First-principles data

At the DFT-PBEsol level, NiVS$_{4}$ (P-6m2, no. 187) shows a density of states within about 0.2 eV of the Fermi level of 0.613 states/eV per atom, a spin polarisation near the Fermi level of -24.29 % and a largest spin moment on one atom of 0.260 μB.
At the revPBE+D3(BJ) level, MgTe$_{2}$ (magnesium ditelluride) (R-3m, no. 166) (remark: doubtful) shows a density of states within about 0.2 eV of the Fermi level of 0.176 states/eV per atom.
At the DFT-PBEsol level, MnFePt2 (P4/mmm) (on the lattice of MnFeNi2) shows a density of states within about 0.2 eV of the Fermi level of 1.158 states/eV per atom, a mean Fermi velocity of 3.063 10⁵ m/s, a spin polarisation near the Fermi level of 32.40 % and a largest spin moment on one atom of 2.499 μB.
At the DFT-PBEsol level, Sn2SbAuS5 (P3m1) shows a density of states within about 0.2 eV of the Fermi level of 0.506 states/eV per atom.
At the DFT-r2SCAN level, Ni2Cu3Al3 (C2/m) (on the lattice of Ag2Cu3Al3) shows a density of states within about 0.2 eV of the Fermi level of 0.429 states/eV per atom.
According to DFT-PBEsol, HgCu$_{4}$S$_{3}$Se$_{2}$ (Cm, no. 8) has a density of states within about 0.2 eV of the Fermi level of 0.764 states/eV per atom.
According to revTPSS, rock-salt TiN (Fm-3m) (+2.25% biaxial strain in the (001) plane) has a density of states within about 0.2 eV of the Fermi level of 0.436 states/eV per atom, a mean Fermi velocity of 6.906 10⁵ m/s, an energy relative to the unstrained cell of 17.31 meV/atom and a mean in-plane stress, positive in tension of 13.84 GPa.
At the DFT-PBEsol level, ScTiCu$_{2}$ (P4/mmm, no. 123) (ε$_{biax}$ = -2.4% in the (001) plane) shows a density of states within about 0.2 eV of the Fermi level of 1.113 states/eV per atom, a mean Fermi velocity of 2.407 10⁵ m/s, a spin polarisation near the Fermi level of 15.75 %, a largest spin moment on one atom of 0.358 μB, an energy relative to the unstrained cell of 8.675 meV/atom and a mean in-plane stress, positive in tension of -3.545 GPa.
At the DFT (LDA) level, Pt6SbAs (I4mm) (remark: doubtful) shows a density of states within about 0.2 eV of the Fermi level of 0.387 states/eV per atom.
At the DFT (LDA) level, ZrNbNi$_{2}$ (Pm, no. 6) (-2.4% [010] uniaxial strain) shows a density of states within about 0.2 eV of the Fermi level of 1.110 states/eV per atom and a mean Fermi velocity of 2.024 10⁵ m/s.
At the DFT-r2SCAN level, BiRuO$_{3}$ (R3c, no. 161) (ε$_{biax}$ = -3% in the (0001) plane) shows a density of states within about 0.2 eV of the Fermi level of 0.676 states/eV per atom, an energy relative to the unstrained cell of 16.52 meV/atom and a mean in-plane stress, positive in tension of -5.941 GPa.
At the DFT-PBEsol level, Fe5Co2PtNi2 (P4/mmm) shows a density of states within about 0.2 eV of the Fermi level of 1.126 states/eV per atom, a spin polarisation near the Fermi level of -72.65 % and a largest spin moment on one atom of 2.788 μB.